Computed values

* Bi2SbAsSe3Te3 (Pm): PBEsol+D3(BJ) (remark: doubtful: it includes the strain energy of another functional's geometry) energy of mixing from Bi2Sb2Se3Te3 and Bi2As2Se3Te3 in the Pm structure -7.036 meV/atom